Computed values

Zr₃GeO₈ (I4̄2m), +2.4% equibiaxial strain in (001) by PBEsol (remark: doubtful) => E_strained − E_unstrained 17.99 meV per atom
half-Heusler NiTiSi, uniaxial ε_[111] = +1.6%, ε⊥ = 0 by PET-MAD-S 1.6 (machine-learned potential) => E_strained − E_unstrained 3.187 meV per atom, uniaxial stress (tension positive) 4.537 GPa
CdI2-type stannic selenide, -1.5% equibiaxial strain in (0001) by SevenNet-0+D3(BJ) (machine-learned potential) => E_strained − E_unstrained 3.472 meV per atom, average in-plane stress (tensile positive) -1.521 GPa
H₂ZnO₂, isolated sheet, biaxial in-plane strain ε = +0.5% by PBE+D3 => E_strained − E_unstrained 0.224 meV per atom, average in-plane stress (tensile positive) 0.412 N/m
NiPtFe₂ (Pmmm), +1.6% biaxial strain in (010), no Poisson relaxation by MACE-MPA-0 (machine-learned potential) => E_strained − E_unstrained 7.984 meV per atom, average in-plane stress (tensile positive) 6.042 GPa
SnAgAu₂ (Amm2), under uniaxial strain of +4.5% in the [001] direction by MACE-MPA-0 (machine-learned potential) => E_strained − E_unstrained 2.355 meV per atom, uniaxial stress (tension positive) 0.776 GPa
BST 50/50 (P4/mmm), under uniaxial strain of +0.75% in the [001] direction by PBE => E_strained − E_unstrained 0.467 meV per atom, uniaxial stress (tension positive) 1.770 GPa
BiSbTe3 (P21/m), +1% biaxial strain in the (001) plane by MACE-MPA-0+D3(BJ) (machine-learned potential) => E_strained − E_unstrained 1.043 meV per atom, average in-plane stress (tensile positive) 0.500 GPa
Al₂Ga₂P₃As (Pm), +1.2% equibiaxial strain in (100) by GFN1-xTB (tight binding) => E_strained − E_unstrained 2.739 meV per atom, average in-plane stress (tensile positive) 1.662 GPa
Hf₃S₂Se₂Te₂, isolated sheet, biaxial in-plane strain ε = -0.5% by MACE-MPA-0 (machine-learned potential) => E_strained − E_unstrained 0.430 meV per atom, average in-plane stress (tensile positive) -0.327 N/m
Al₂Cr₃Ta₅C₆ (P3m1), +3% biaxial strain in (0001), no Poisson relaxation by PET-OMat-S (machine-learned potential) => E_strained − E_unstrained 30.42 meV per atom, average in-plane stress (tensile positive) 12.80 GPa
Sn₂Pb₃S₅ (C2/m), sheared by +3.38% between the [100] and [010] axes by LDA => E_strained − E_unstrained 1.789 meV per atom, shearing stress (τ) 0.685 GPa